Sb2SeTe2 (P-1, triclinic), 2D sheet, 2-layer by rVV10 -> cleavage energy 0.43 J m⁻²
ordered SnTe0.25S1.75 (P3m1, trigonal), 2D sheet, 1 layer thick by r2SCAN+D3(BJ) -> cleavage energy 0.28 J m⁻²